{"compound": "Bi2Cs3F9", "space_group": "P321", "method": "DFT-r2SCAN", "average Bader charge of Cs [e]": 0.93, "average Bader charge of Bi [e]": 2.19, "average Bader charge of F [e]": -0.80}
{"compound": "Ca2O2Cl3", "space_group": "C2/m", "method": "DFT-r2SCAN", "average Bader charge of Ca [e]": 1.61, "average Bader charge of O [e]": -0.40, "average Bader charge of Cl [e]": -0.81}
{"compound": "Sc3Hf2Sb3", "space_group": "P63/mcm", "method": "DFT-r2SCAN", "average Bader charge of Sc [e]": 1.32, "average Bader charge of Hf [e]": 0.91, "average Bader charge of Sb [e]": -1.93}
{"compound": "CsZn4B3O9", "space_group": "P2/c", "method": "DFT-r2SCAN", "average Bader charge of Cs [e]": 0.89, "average Bader charge of Zn [e]": 1.36, "average Bader charge of B [e]": 2.41, "average Bader charge of O [e]": -1.51}
{"compound": "Mo5Nb4Hf", "space_group": "P4/mmm", "method": "DFT-r2SCAN", "average Bader charge of Hf [e]": 1.06, "average Bader charge of Nb [e]": 0.56, "average Bader charge of Mo [e]": -0.66}
{"compound": "Fe2PdPt", "space_group": "Cmmm", "method": "DFT-r2SCAN", "average Bader charge of Fe [e]": 0.69, "average Bader charge of Pd [e]": -0.49, "average Bader charge of Pt [e]": -0.88}
{"compound": "InRuMg2", "space_group": "Immm", "method": "DFT-r2SCAN", "average Bader charge of Mg [e]": 1.48, "average Bader charge of Ru [e]": -2.56, "average Bader charge of In [e]": -0.40}
{"compound": "Ba2Pd(AsO4)2", "space_group": "C2/m", "method": "DFT-r2SCAN", "average Bader charge of Ba [e]": 1.68, "average Bader charge of Pd [e]": 0.95, "average Bader charge of As [e]": 2.76, "average Bader charge of O [e]": -1.23}
{"compound": "Ca2Al(SO4)2ClF2·4H2O", "space_group": "I4/m", "method": "DFT-r2SCAN", "average Bader charge of F [e]": -0.87}
{"compound": "AgAu4ZnAl2", "space_group": "R-3m", "method": "DFT-r2SCAN", "average Bader charge of Ag [e]": 0.12, "average Bader charge of Au [e]": -1.07, "average Bader charge of Zn [e]": 0.65, "average Bader charge of Al [e]": 1.76}
{"compound": "Ga4In9Y11", "space_group": "Cmmm", "method": "DFT-r2SCAN", "average Bader charge of Y [e]": 1.43, "average Bader charge of In [e]": -1.10, "average Bader charge of Ga [e]": -1.43}
{"compound": "AlBiBa2O6", "space_group": "R-3m", "method": "DFT-r2SCAN", "average Bader charge of Ba [e]": 1.61, "average Bader charge of Bi [e]": 2.54, "average Bader charge of Al [e]": 2.58, "average Bader charge of O [e]": -1.39}
{"compound": "MoLaN3", "space_group": "P4mm", "method": "DFT-r2SCAN", "average Bader charge of La [e]": 2.00, "average Bader charge of Mo [e]": 2.30, "average Bader charge of N [e]": -1.43}
{"compound": "Eu2SiO4(CO3)", "space_group": "P-1", "method": "DFT-r2SCAN", "average Bader charge of Eu [e]": 2.19, "average Bader charge of Si [e]": 3.30, "average Bader charge of C [e]": 2.40, "average Bader charge of O [e]": -1.44}
{"compound": "C14H20CoSi2", "space_group": "P21", "method": "r2SCAN+rVV10", "average Bader charge of Co [e]": 0.79, "average Bader charge of Si [e]": 2.19, "average Bader charge of C [e]": -0.43, "average Bader charge of H [e]": 0.04}
{"compound": "Ca8As5Br", "space_group": "I-4", "method": "r2SCAN+rVV10", "average Bader charge of Ca [e]": 1.40, "average Bader charge of As [e]": -2.05, "average Bader charge of Br [e]": -0.93}
{"compound": "Pd3SrTe", "space_group": "I4mm", "method": "DFT-r2SCAN", "average Bader charge of Sr [e]": 1.45, "average Bader charge of Pd [e]": -0.43, "average Bader charge of Te [e]": -0.16}
{"compound": "U2SbN2", "space_group": "I4/mmm", "method": "DFT-r2SCAN", "average Bader charge of U [e]": 2.08, "average Bader charge of Sb [e]": -1.14, "average Bader charge of N [e]": -1.51}
{"compound": "Rh2VMg", "space_group": "Fm-3m", "method": "DFT-r2SCAN", "average Bader charge of Mg [e]": 1.59, "average Bader charge of V [e]": 1.14, "average Bader charge of Rh [e]": -1.37}
{"compound": "Be3EuO4", "space_group": "P-62c", "method": "DFT-r2SCAN", "average Bader charge of Eu [e]": 1.60, "average Bader charge of Be [e]": 1.75, "average Bader charge of O [e]": -1.71}
{"compound": "YZnNpO6", "space_group": "P-31c", "method": "DFT-r2SCAN", "average Bader charge of Y [e]": 2.33, "average Bader charge of Zn [e]": 1.40, "average Bader charge of Np [e]": 2.93, "average Bader charge of O [e]": -1.11}
{"compound": "Al5PtRhSr", "space_group": "Imm2", "method": "DFT-r2SCAN", "average Bader charge of Sr [e]": 1.37, "average Bader charge of Rh [e]": -4.05, "average Bader charge of Pt [e]": -4.17, "average Bader charge of Al [e]": 1.37}
{"compound": "Sc3SiC", "space_group": "Pm-3m", "method": "DFT-r2SCAN", "average Bader charge of Sc [e]": 1.54, "average Bader charge of Si [e]": -2.28, "average Bader charge of C [e]": -2.35}
{"compound": "SnMgSc6", "space_group": "P4/mmm", "method": "DFT-r2SCAN", "average Bader charge of Sc [e]": 0.49, "average Bader charge of Mg [e]": -0.48, "average Bader charge of Sn [e]": -2.44}